Computed values

## low-density amorphous structure of InGaZnO4 at 4.75 grams per cubic centimetre, Ga atom (neighbours O at 1.82, 1.83, 1.85 and 1.88 Å; nearest metal Ga at 2.85 Å; 4.77 Å from the defect) at an O vacancy holding one H (charge 0; as H on metal; the missing O was bonded to 2 In and 1 Ga; nearest metals Ga at 1.7 Å, In at 2.7 Å, Zn at 3.3 Å, Ga at 3.3 Å and In at 3.4 Å)
r2SCAN results
remark: a learned potential made the glass
net s spin on the atom (in its PAW sphere): 0.003 electrons
net p spin on the atom (in its PAW sphere): 0.002 electrons
net d spin on the atom (in its PAW sphere): 0.001 electrons